Simulation summary

- diamond (C), Cu at an interstitial site (Cu(i)), charge state -2, 1 unpaired electron: r2SCAN on-site force constant of Cu along the softest direction 11.3 eV/Å², on-site force constant of Cu along the intermediate principal axis 34.7 eV/Å², Cu self-force constant along the stiffest principal axis 52.0 eV/Å²